First-principles data

(001)-oriented monoclinic InGaO$_3$ surface (space group C2/m, monoclinic), 5.9 Å film | DFT (PBEsol) | E$_{vac}$ − E$_{CBM}$: 5.86 eV